Calculated properties

Compound  Symmetry  Case  Theory  Remark  Theoretical bandgap [eV]  expt.
O₈Ti₂VW  C2/m, no. 12  biaxial ε∥ = +0.5%, (010) plane  PBE  -  0.00  -
zinc-blende FeN  F-43m  +1.5% biaxial strain in the (001) plane, other dimensions held  PBE  -  0.00  -
AlTh  Cmcm, no. 63  -  r2SCAN+rVV10  -  0.00  -
cesium lead bromide  Amm2, no. 38  -  LDA  -  1.54  -
TiNbGe2Si2  C2  -  r2SCAN  -  0.00  -
α-quartz silica  P3₂21, no. 154  -  B3LYP  -  7.78  band gap 9.0 eV (quartz, approximate)
In3NPAs  Cm  -  PBEsol  -  0.00  -
B₂NP  -  two-dimensional structure, isotropic in-plane strain of +3%  WC  -  1.88  -
Ir₂Pd  I4/mmm, no. 139  +1.6% biaxial strain parallel to (001), zero out-of-plane strain  SCAN  -  0.00  -
tetragonal PTO  -  -  HSE06  -  3.22  -
Cu₃Ni₃Sn₂  Pm, no. 6  -  revPBE+SOC  -  0.00  -
CrNiO₃  R3, no. 146  -  PBE  doubtful: the gap is so narrow that the bands may be crossed or inverted  0.13  -